[HSE06@PBE] In3AlP3As (Cm, no. 8), (010)-plane biaxial strain: +2.4%, cell clamped out of plane: theoretical electronic band gap = 1.16 eV
[HSE06+D3(BJ)] Ga3B3N4As2 (Amm2): theoretical electronic band gap = 0.00 eV
[HSE06] Sr4CoAg3 (R-3m, no. 166) (remark: not the ground state): theoretical electronic band gap = 0.00 eV
[HSE06+D3(BJ)] BiSb3P4Se4 (P1, no. 1): theoretical electronic band gap = 1.16 eV